{"formula": "non-crystalline Si3N4 with 4.3 surface NH2 and 4.3 surface NH per square nanometer", "case": "inhibitor layer of 1-octanethiol (bound by OctSH + NH2* → C8H17S* + NH3), in-plane cell area 1.16 nm², areal density of 0.9 molecules/nm²", "xc": "r²SCAN+rVV10", "remark": "one patch of a glass that a learned potential made; the slab has a lower form; this layer may not form", "energy of the highest occupied electronic state of the slab with respect to the vacuum level [eV]": -4.80, "lowest unoccupied eigenvalue of the slab, aligned to the vacuum level [eV]": -0.85}
{"formula": "oxygen vacancy in amorphous Ga–Zn–O (Ga:Zn = 1:1)", "case": "realization no. 3 of the 162-atom cell", "xc": "HSE06 (relaxed in HSE06)", "remark": "a learned potential made the glass; not checked against measurements; the RPA puts such levels lower in energy", "(+2/0) charge transition level below the conduction band minimum, between the most stable site of each charge state [eV]": 0.19}
{"formula": "wurtzite gallium nitride", "case": "vacancy–O complex (V_Ga–O_N), charge -2, atom: N with 3 Ga at 1.85 Å, 2.1 Å from the defect", "xc": "HSE06 ΔSCF on r²SCAN geometries", "remark": "such values missed their lab check", "N 1s binding energy shift with respect to the pristine bulk [eV]": -2.26}
{"formula": "Mo(110)-(2×1)-O (θ = 1/2, 3-fold hollow sites)", "case": "B atom (in BH3; bonded to 3 H, and to O and Mo of the surface) of reacted B2H6 (split into B2H5 (on Mo and O) and H (on Mo)), adsorption density 0.89 nm⁻²", "xc": "r²SCAN ΔSCF on r²SCAN+rVV10 geometries", "remark": "not checked against measurements; other products may be lower", "B 1s CLS (reference: B bonded to 4 H and B in B2H6 gas, adsorbate-free surface WF added) [eV]": -1.83, "B 1s BE shift due to initial-state effects (reference: B attached to 4 H and one other B in an isolated B2H6 molecule, after addition of the work function of the surface without adsorbate) [eV]": 1.27, "final-state effect on the boron 1s core-level shift from boron bonded to 4 H and another B in an isolated B2H6 molecule after vacuum-level alignment with the adsorbate-free surface's work function [eV]": -3.10}